DFT results

orthorhombic Pb$_3$W$_2$Tc$_2$O$_{13}$ [Fmm2, orthorhombic] was studied in r2SCAN+U, where its volume equals 12.8 Å³/atom.